Calculated properties

the gas-phase ion-pair formation e⁻ + AlMe2(NHtBu) → AlMe2⁻ + NHtBu⁺ (rearranged) + e⁻ was studied in ωB97M-V//ωB97X-D3(BJ) (remark: not checked against measurements), where its thermochemical reaction threshold ΔE(0 K) equals 8.45 eV.

Within CCSD(T)//ωB97X-D3(BJ), the gas-phase dissociative ionization e⁻ + tBuBr → CH3CBrCH3 + CH3⁺ + 2 e⁻ (parent molecule: tert-butyl bromide) is found to have a thermochemical reaction threshold ΔE(0 K) of 13.55 eV.

Within B2GP-PLYP-D3(BJ)//ωB97X-D3(BJ), the gas-phase dissociative electron attachment e⁻ + SiH2BrI → SiH2Br + I⁻ (remark: not checked against measurements) is found to have a thermochemical reaction threshold ΔE(0 K) of 0.19 eV.

the Co(CO) + H⁺ + 2e⁻ channel in the electron ionization of gas-phase CoH(CO) was studied in r2SCAN-D4//ωB97X-D3(BJ) (remark: not checked against measurements), where its thermochemical reaction threshold ΔE(0 K) equals 16.57 eV.

the gas-phase ion-pair formation e⁻ + Sb(OMe)2 → Sb(OMe)⁻ + OCH3⁺ (rearranged) + e⁻ was studied in PBE0-D3(BJ)//ωB97X-D3(BJ) (remark: not checked against measurements), where its thermochemical reaction threshold ΔE(0 K) equals 8.93 eV.

the gas-phase dissociative ionization e⁻ + WCpH → WCp⁺ + H + 2 e⁻ was studied in B2GP-PLYP-D3(BJ)//ωB97X-D3(BJ) (remark: not checked against measurements; a ground state's spin is unsure), where its thermochemical reaction threshold ΔE(0 K) equals 9.82 eV.

the gas-phase dissociative electron attachment e⁻ + TiCp(NMe2)3 → Ti(NMe2)3 + Cp⁻ was studied in ωB97M-V//ωB97X-D3(BJ) (remark: not checked against measurements), where its thermochemical reaction threshold ΔE(0 K) equals 1.49 eV.

Within ωB97M-V//ωB97X-D3(BJ), the gas-phase dissociative electron attachment e⁻ + CF3CO → CF3C + O⁻ (parent molecule: trifluoroacetyl radical) (remark: not checked against measurements) is found to have a thermochemical reaction threshold ΔE(0 K) of 6.59 eV.

Within r2SCAN-D4//ωB97X-D3(BJ), the gas-phase dissociative electron attachment e⁻ + AlH2(nPr) → AlH(nPr)⁻ + H (remark: not checked against measurements) is found to have a thermochemical reaction threshold ΔE(0 K) of 2.55 eV.

Within B2GP-PLYP-D3(BJ)//ωB97X-D3(BJ), the gas-phase dissociative ionization e⁻ + BCl(NH2)2 → BCl(NH2) + NH2⁺ + 2 e⁻ (remark: not checked against measurements) is found to have a thermochemical reaction threshold ΔE(0 K) of 16.53 eV.

Within B2GP-PLYP-D3(BJ)//ωB97X-D3(BJ), the Sn(NH₂)⁺ + NH₂ + 2e⁻ channel in electron ionization of gas-phase Sn(NH₂)₂ (remark: not checked against measurements) is found to have a thermochemical reaction threshold ΔE(0 K) of 9.77 eV.

Within PBE0-D3(BJ)//ωB97X-D3(BJ), the gas-phase ion-pair formation e⁻ + Sn(hmds) → Sn⁺ + hmds⁻ + e⁻ (hmds: bis(trimethylsilyl)amido) (remark: not checked against measurements) is found to have a thermochemical reaction threshold ΔE(0 K) of 7.90 eV.

the electron-induced dipolar dissociation of gaseous FeOBr into Br⁻ and FeO⁺ was studied in PBE0-D3(BJ)//ωB97X-D3(BJ) (remark: not checked against measurements), where its thermochemical reaction threshold ΔE(0 K) equals 8.80 eV.

Within r2SCAN-D4//ωB97X-D3(BJ), the gas-phase dissociative ionization e⁻ + CBr3I → CBr2I⁺ + Br + 2 e⁻ is found to have a thermochemical reaction threshold ΔE(0 K) of 9.71 eV.

the gas-phase ion-pair formation e⁻ + iPrNH2 → CH3CHNH2⁺ + CH3⁻ + e⁻ (parent molecule: isopropylamine) was studied in PBE0-D3(BJ)//ωB97X-D3(BJ) (remark: not checked against measurements), where its thermochemical reaction threshold ΔE(0 K) equals 9.16 eV.

the gas-phase ion-pair formation e⁻ + THF → C4H7O⁺ (SMILES [CH]1CCCO1) + H⁻ + e⁻ (parent molecule: tetrahydrofuran) was studied in CCSD(T)//ωB97X-D3(BJ) (remark: not checked against measurements), where its thermochemical reaction threshold ΔE(0 K) equals 9.42 eV.